monoclinic Ba$_2$Mn(AsO$_4$)$_2$ (space group P2$_1$/c, No. 14) by r2SCAN+U => elastic constant (C44) 32.3 GPa, elastic constant (C55) 29.7 GPa, elastic constant (C66) 19.9 GPa, elastic constant (C15) -1.0 GPa, elastic constant (C25) -1.2 GPa, elastic constant (C35) 2.4 GPa
Ag3Sb (space group Pmmn) by r2SCAN => elastic constant (C11) 114 GPa, elastic constant (C12) 72.2 GPa, elastic constant (C13) 74.4 GPa, elastic constant (C22) 115 GPa, elastic constant (C23) 66.6 GPa, elastic constant (C33) 101 GPa
triclinic C$_{20}$H$_{20}$S$_2$ (space group P$\bar{1}$, No. 2) by r2SCAN+rVV10 => elastic constant (C44) 7.2 GPa, elastic constant (C55) 9.8 GPa, elastic constant (C66) 8.4 GPa, elastic constant (C14) -3.9 GPa, elastic constant (C15) -2.2 GPa, elastic constant (C16) 1.4 GPa
rhombohedral BaY(BO$_3$)$_2$ (space group R$\bar{3}$, No. 148) by r2SCAN => elastic constant (C15) -7.8 GPa
orthorhombic cesium neodymium copper selenide (CsNd$_2$CuSe$_4$) (space group Cmcm, No. 63) by r2SCAN+rVV10 => elastic constant (C44) 20.7 GPa, elastic constant (C55) 24.6 GPa, elastic constant (C66) 38.4 GPa
Sr2ZnMoO6 (space group P21/c) by r2SCAN => elastic constant (C11) 242 GPa, elastic constant (C12) 94.0 GPa, elastic constant (C13) 129 GPa, elastic constant (C22) 232 GPa, elastic constant (C23) 106 GPa, elastic constant (C33) 211 GPa
CoPtO4 (space group Fdd2) by r2SCAN+U => elastic constant (C11) 230 GPa, elastic constant (C12) 189 GPa, elastic constant (C13) 94.3 GPa, elastic constant (C22) 318 GPa, elastic constant (C23) 141 GPa, elastic constant (C33) 460 GPa
CaPd2SiP (space group I4mm) by r2SCAN => elastic constant (C11) 188 GPa, elastic constant (C12) 61.3 GPa, elastic constant (C13) 100 GPa, elastic constant (C33) 195 GPa, elastic constant (C44) 58.5 GPa, elastic constant (C66) 26.6 GPa